First-principles data

Formula	Case	Theory	Remark	Result
reaction HfCp2NCl* + H* → HfCp2N* + HCl* on Hf/N-terminated HfN(100)	-	rev-vdW-DF2	this method missed its lab check; a much lower path may exist; only an estimate, as no saddle converged; a reactant or product has no intact minimum	activation barrier from the separately adsorbed reactants 3.41 eV
unmodified RuO$_2$ (110) surface	ordered monolayer of the phosphonic acid C8H19O3P (R-PO(OH)2 → RPO3H* + H*, R = octyl, H* on a surface anion), 3.4 molecules per nm², 2 per cell	optB88-vdW on rev-vdW-DF2 geometries	not checked against measurements; r2SCAN+rVV10's magnetism here may be an artefact; noisy by about 0.05 eV	work function of the uncoated surface 5.76 eV
antipolar orthorhombic (Pbca) Hf0.5Zr0.5O2 with Be on 3.12% of the cation sites and compensating vacancies on 1.56% of the O sites	clamped to the polar phase's (111) plane at 0% biaxial strain, in its own lowest orientation, one quasi-random Zr16Hf15BeO63 cell	DFT (LDA)	not checked against measurements	shortest edge of the pseudocubic cell 4.979 Å; middle edge of the pseudocubic cell 5.031 Å; longest edge of the pseudocubic cell 5.200 Å
an extra F atom in amorphous W4N	in one cell, at the highest saddle of the easiest endless path, with nearby atoms W 2.03, W 2.11, W 2.12, W 2.58 Å away, without zero-point energy	PBEsol on rescaled r2SCAN geometries	not checked against measurements; a cell of the glass isn't fully settled; the settled glass's own saddles weren't calculated, which makes the barrier unsure; for H in metallic glasses such barriers are mostly above the measured ones; a learned potential made the glass	activation energy of permeation (per atom, from F2 gas) 0.10 eV; activation energy of diffusion 2.63 eV